DFT results

1. Sn5AlZr10 (space group C2/m, No. 12), near configuration: r²SCAN shortest Al···Al pair distance d_min 3.481 Å
2. Pt4AlMg7 (space group Imma, No. 74), dopants far apart: r²SCAN shortest Al···Al pair distance d_min 4.470 Å
3. Ga19Al2Ir6Sc3 (space group P1, No. 1), dopants far apart: r²SCAN shortest Al···Al pair distance d_min 5.022 Å
4. AlNb9B17 (space group C2/m, No. 12), dopants far apart: r²SCAN shortest Al···Al pair distance d_min 3.610 Å
5. Ni5AlPt8Hf2 (space group C2/m, No. 12), near configuration: r²SCAN shortest Al···Al pair distance d_min 2.939 Å
6. Yb8AlPt7Bi8 (space group P-4m2), far pair: r²SCAN shortest Al···Al pair distance d_min 6.740 Å
7. Ta2AlRh5 (space group Fmm2), close pair: r²SCAN shortest Al···Al pair distance d_min 2.825 Å